Q: What does GGA-PBE give for RuCoAl2 (space group P4/mmm) (remark: doubtful: it includes the strain energy of another functional's geometry)?
A: The formation energy per atom is -0.61 eV atom⁻¹.

Q: What does r2SCAN+rVV10 give for monoclinic ZrTi2SnTe8 (space group P2/m)?
A: The average DOS within approximately ±0.4 eV of the Fermi level is 0.441 states/eV per atom.

Task: estimate the r²SCAN result for the (001) facet of monoclinic chromium(II) fluoride (space group P21/c) (11.8 Å film) (remark: doubtful: it includes the strain energy of another functional's geometry).
Answer: E_surf 1.06 J/m²

Q: What does LDA+SOC give for MoReS4 (space group Pm)?
A: The average DOS within approximately ±0.2 eV of the Fermi level is 0.463 states/eV per atom.

Q: What does r²SCAN give for the (100) facet of tetragonal HfNi2Si2 (space group I4/mmm) (7.4 Å film)?
A: The work function φ is 4.73 eV.

Task: estimate the GGA-PBE result for a neutral Si vacancy in Ni6GeSi (space group P4/mmm) (32-atom cell) (remark: doubtful).
Answer: average DOS within approximately ±0.4 eV of the Fermi level 0.782 states/eV per atom and spin polarisation near the Fermi level -21.31 %

Task: estimate the GGA-PBEsol result for As at a substitutional site (site 2 of 2) in R8 silicon (space group R-3) (1 in 32) (remark: doubtful).
Answer: substitution energy E_sub 0.46 eV

Q: What does r²SCAN give for monoclinic Ga7AsSb6 (space group Cm)?
A: The lattice constant a is 7.439 Å, the b-axis lattice constant is 4.295 Å and the lattice parameter c is 24.65 Å.

Q: What does PBE+D3(BJ) give for trigonal Hf2S3Se (space group P3m1)?
A: The calculated largest energy gap near the Fermi level is 0.495 eV and the calculated E_gap (HOMO-LUMO) is 0.495 eV.

Task: estimate the CHGNet 0.3.0 (machine-learned potential) result for the (001) surface of MnFe6 (space group C2/m) (11.3 Å film).
Answer: E_surf 1.64 J/m²

Q: What does HSE06@PBE give for monoclinic In2GaAl2P5 (space group Cm)?
A: The calculated largest energy gap near the Fermi level is 1.939 eV and the calculated E_gap (HOMO-LUMO) is 1.939 eV.

Q: What does optB88-vdW give for trigonal ZrNbSn4S6Se6 (space group P3m1)?
A: The average DOS within approximately ±0.4 eV of the Fermi level is 0.166 states/eV per atom.